Computed values

zinc-blende SiGe (F-43m), interstitial Cr, an ordered alloy, charge +1, spin 5/2, about Td symmetry, nucleus: Cr with 4 Si at 2.51 Å and 6 Ge at 2.81 to 2.82 Å, part of the defect and with the most spin | r2SCAN on HSE06 geometries (remark: not checked against measurements) | quadrupole coupling eQVzz/h of ⁵³Cr 0.00 MHz
monoclinic zirconia, Cr incorporated on the Zr sublattice (CrZr), charge -2, spin 2, about C1 symmetry, nucleus: Cr with 4 O at 1.98 to 2.12 Å, part of the defect and with the most spin | PBEsol on HSE06 geometries (remark: not checked against measurements) | quadrupole coupling eQVzz/h of ⁵³Cr -7.14 MHz